Formula, Space group, System, Functional, Remark, Result
orthorhombic NbO6ScSr2, Amm2, -, DFT-LDA, -, calculated band gap 1.4 eV
AsSSbTe2, -, "sheet, ε_biax = +1.5% in plane", HSE06@PBE, "doubtful: the k-points may have missed a band edge, or a crossing of bands", calculated smallest direct gap 1.500 eV
orthorhombic GeSi3, Pmn21, +1.5% (010) biaxial strain, Tersoff (force field), -, "energy relative to the unstrained cell 5.488 meV/atom; mean in-plane stress, positive in tension 2.783 GPa"
In3Ga4As3Sb4, R3m, +3% uniaxial strain along [0001], MACE-MPA-0+D3(BJ) (machine-learned potential), -, volume 29 Å³ per atom
hexagonal Br2ClTl3, P-6m2, +1.2% (0001) biaxial strain, DFT (PBE), -, mean electron effective mass 0.29 electron masses
As2Ge3P4Si3, -, "sheet, ε_biax = +2% in plane", DFT (PBEsol), doubtful, ionization potential 5.6 eV
cubic CaFe4Ta, F-43m, -, rev-vdW-DF2, -, net magnetic moment 1.0 μB per atom
orthorhombic Fe2Mo2NbSc, Imm2, -0.5% strain applied along the [010] axis, PW91, -, volume 15 Å³ per atom
rhombohedral CuSbTe2, R-3m, -, SevenNet-0 (machine-learned potential), -, formation energy -0.1 eV per atom
Ti3MoS2Se6, P3m1, on the lattice of W3MoS2Se6, DFT-LDA, -, density of states within about 0.4 eV of the Fermi level 0.438 states/eV per atom
monoclinic Ga5N6Y, Cm, -, DFT (PBE), doubtful: it includes the strain energy of another functional's geometry, formation energy -0.5 eV per atom
tetragonal Hf2KLaO6, I-42m, -, HSE06 hybrid DFT, -, calculated smallest direct gap 5.616 eV
orthorhombic Al8CuRh2Ti, Cmmm, -, MACE-MPA-0 (machine-learned potential), -, formation energy -0.4 eV per atom
cubic AsAuCa2, Fm-3m, +3% (110) biaxial strain, DFT (PBEsol), -, lowest optical phonon at the zone centre (negative if imaginary) 42.42 cm⁻¹
defect chalcopyrite CdGa2Se4, -, -, DFT (PBE), -, hole mass (harmonic mean over directions) 0.321 m_e
monoclinic Cd3Pb2Se4Te, Cm, -, revPBE, doubtful: it includes the strain energy of another functional's geometry, formation energy -0.5 eV per atom